{"formula": "triclinic ordered GeSe0.75S0.25", "sg": "P-1, no. 2", "case": "N interstitial (N_i), atomically ordered alloy, each species in equilibrium with its pure elemental phase", "xc": "rev-vdW-DF2 with HSE06 band edges", "remark": "a lower state may be missing; not checked against measurements", "energy of defect formation with the Fermi level at the gap centre [eV]": 2.06, "equilibrium charge state for a mid-gap Fermi level [e]": -1}
{"formula": "bare (0001)-oriented titanium surface", "case": "C atom (bonded to 6 Ti of the surface) of reacted Mo(CO)6 (split into C4MoO4 (on Ti), C (on Ti), O (on Ti) and CO (on Ti)), coverage = 0.84/nm2", "xc": "RPBE ΔSCF on r2SCAN+rVV10 geometries", "remark": "its lab check passed, but had no case like this; other products may be lower", "BE(C 1s) relative to the Fermi edge with single-line experimental calibration [eV]": 282.03}
{"formula": "amorphous mixed oxide of indium, gallium and zinc in the atomic proportions 3:1:1", "case": "O atom (bonded to 2 In and 2 Zn; to 2 In and 1 Zn without the defect; 2.61 Å from the defect) at an O vacancy (charge 0; the missing O was bonded to 2 In and 2 Zn; nearest metals Zn at 1.5 Å, In at 1.9 Å, In at 2.3 Å, Zn at 2.3 Å and Zn at 3.5 Å)", "xc": "LAK on r2SCAN geometries", "remark": "such values missed their lab check; a learned potential made the glass; it may ionize in a larger cell", "oxygen-17 quadrupolar coupling C_Q [MHz]": 3.12}
{"formula": "elementary reaction in which adsorbed [CH3][N]1[Si]2[N]([CH3])[C]12[CH3] forms adsorbed cyclo[C(CH3)N(CH3)SiN(CH3)] on Ni(111)", "xc": "harmonic transition-state theory on rev-vdW-DF2", "remark": "this method missed its lab check on barriers; an earlier saddle may be higher; further bonds break past the saddle", "log10(k_1/s⁻¹), forward step, T = 200 °C": 1.2, "log10(k_1/s⁻¹), forward step, T = 300 °C": 2.7, "log10(k_1/s⁻¹), forward step, T = 400 °C": 3.7, "log₁₀ of the backward rate constant k_b (s⁻¹) at 300 °C": 9.7}
{"formula": "monolayer Si2SeTe in the SnS structure, Si and Se on top, Si and Te at the bottom", "case": "in a form that is relaxed from a start with the two planes slid opposite ways, and the metals close together between the chalcogens, on the polar form's lattice", "xc": "r2SCAN+rVV10", "remark": "not checked against measurements; the gap closes away from the polar form, so it's sensitive to the k-mesh", "energy relative to the polar phase [meV per 4-atom cell]": -769.61}
{"formula": "gaseous (SiH2O)3", "case": "name: cyclotrisiloxane", "xc": "G0W0@ωB97X-D3(BJ)//ωB97X-D3(BJ)", "ionization energy of occupied level 7, counted from the highest, degenerate levels grouped [eV]": 15.8, "ionization energy of occupied level 8, counted from the highest, degenerate levels grouped [eV]": 16.2, "ionization energy of occupied level 9, counted from the highest, degenerate levels grouped [eV]": 16.9, "ionization energy of occupied level 10, counted from the highest, degenerate levels grouped [eV]": 19.8}
{"formula": "isolated Pt adatom on H-passivated Si(111) with one H per top-layer Si atom", "xc": "transition-state theory on PBEsol with r2SCAN+rVV10's prefactor", "remark": "the same calculation in r2SCAN+rVV10 missed its lab check on barriers; it lies within the top layers, so is no ordinary adatom; the saddle lies beneath the surface", "k_hop per path along the easiest direction (T = 25 °C) [s⁻¹]": 5.2e+07, "k_hop per path along the easiest direction (T = 100 °C) [s⁻¹]": 4.8e+08, "k_hop per path along the easiest direction (T = 250 °C) [s⁻¹]": 5.9e+09, "k_hop per path along the easiest direction (T = 400 °C) [s⁻¹]": 2.4e+10}
{"formula": "rhombohedral BaTiO3", "sg": "R3m", "case": "Si on O's site", "xc": "r2SCAN with HSE06 band edges", "remark": "such peaks were too low in GaN", "photoluminescence peak energy for radiative recombination of a valence-band hole with the defect in charge state +2 [eV]": 2.17}
{"formula": "amorphous mixed oxide of indium, gallium and zinc in the atomic proportions 2:3:1", "case": "O atom (bonded to 3 In; 3.32 Å from the defect) at an O vacancy with one H 2.5 Å away (charge -1; as H on metal; the missing O was bonded to 2 In, 1 Ga and 1 Zn; the metals nearest to the vacant site are In at 1.6 Å, Ga at 1.7 Å, Zn at 2.3 Å, In at 2.6 Å and In at 3.5 Å)", "xc": "DFT (r2SCAN)", "remark": "not checked against measurements; a learned potential made the glass; metals trap two of the electrons, and in HSE06 such forms are almost never as stable as charge +1; without the cell's charged background, about 0.2 eV higher per unit of positive charge; with the core hole its sign may differ", "initial-state ΔBE(O 1s) vs. the O mean in the defect-free film [eV]": -0.06, "defect-induced initial-state shift in the O 1s binding energy of the same atom [eV]": 0.33}
{"formula": "bare Cu(111)", "case": "surface Cu atom (bonded to H and 9 Cu; 0.1 Å above the adsorbate-free surface's top heavy atom; one of 3 alike) beside the adsorbed product of the step B2H6 → H* + B2H5* (B2H6 dissociates at its B-H bond), coverage 1.14 per nm²", "xc": "r2SCAN+rVV10", "remark": "the product may have lower forms", "d(Cu–H) [Å]": 1.73, "minimum Cu–Cu bond length [Å]": 2.50, "Cu-Cu bond length (max) [Å]": 2.55}
{"formula": "hexagonal palladium silicide", "sg": "P-62m, no. 189", "case": "Co diffusion by exchange with a vacancy, replacing palladium, with a palladium-site vacancy as its partner", "xc": "PBEsol on r2SCAN geometries", "remark": "not checked against measurements; a lower path may be missing; activation energies built on it missed their lab check", "E_m in the (001) plane [eV]": 1.75, "upper-bound activation energy for migration in three dimensions [eV]": 1.87, "E_saddle,max (solute hops) − E_min (solute–vacancy pair) [eV]": 1.87}
{"formula": "additional silver atom in the amorphous Zn2SiO4 matrix", "case": "defect charge +1, energetically preferred site of each cell, arithmetic mean over cells", "xc": "DFT (r2SCAN)", "remark": "this method missed its lab check; a learned potential made the glass", "shortest Ag–X distance (X = any atom) [Å]": 2.17}
{"formula": "β-Si3N4(0001) surface with 6.0 NH2/nm² and 6.0 NH/nm²", "case": "reaction N-SiI3* + NH3 → N-SiI2(NH2)* + HI (co-reactant's ligand exchange; following N-H* + SiI4 → N-SiI3* + HI; the grafted Si is bonded to one NH of the surface), 1.50 nm² surface cell", "xc": "HSE06-D3(BJ)//r2SCAN+rVV10 with a ωB97M-V cluster correction", "remark": "not checked against measurements", "adsorption energy E_ads of the reactant (negative = exothermic) [eV]": -0.41, "ΔE from infinitely separated reactants to infinitely separated products [eV]": 0.16, "E(adsorbed products before desorption) − E(separated reactants) [eV]": -0.18, "desorption energy of the gaseous byproduct [eV]": 0.34}
{"formula": "anatase TiO2", "sg": "I41/amd", "case": "vacancy of Ti, net spin 0 μB at charge -2 and 1 μB at charge -3, in a metastable form at charge -2", "xc": "DFT (r2SCAN)", "remark": "one charge is never the lowest (negative U); from an extrapolated curve; such values missed their lab check", "Franck–Condon energy E_FC in final charge state -2, from the ground-state geometry of initial charge state -3 [eV]": 1.39, "Franck–Condon energy E_FC in final charge state -3, from the ground-state geometry of initial charge state -2 [eV]": 3.77}
{"formula": "amorphous Ga-Zn oxide (Ga:Zn = 1:5)", "case": "Ga atom (bonded to 4 O; 3.84 Å from the defect) at interstitial H (charge -1; as a hydroxyl; nearest metals Ga at 2.4 Å, Zn at 2.4 Å, Zn at 2.8 Å, Zn at 3.0 Å and Zn at 3.1 Å)", "xc": "DFT (r2SCAN)", "remark": "not checked against measurements; a learned potential made the glass; metals trap two of the electrons, and in HSE06 such forms are almost never as stable as charge +1; includes a lasting rearrangement of the glass; without the cell's charged background, about 0.2 eV higher per unit of positive charge; with the core hole its sign may differ", "initial-state ΔBE(Ga 1s) vs. the Ga mean in the defect-free film [eV]": -0.08, "defect-induced initial-state shift in the Ga 1s binding energy of the same atom [eV]": -0.01}
{"formula": "Sb on a Si site at the Si-terminated NiSi2(111)/O-terminated α-quartz SiO2(0001) coincidence interface", "case": "areal solute density 1/0.88 nm⁻², commensurate 7:4 surface cells, θ = 19.1°, ε(SiO2) = 2.4%, 2.4%", "xc": "DFT (PBEsol)", "remark": "not checked against measurements; an idealized interface, with no sites tried inside the SiO2; the partner has distorted", "E_seg,min (from a substitutional site in bulk NiSi2, negative if bound) [eV]": -2.23}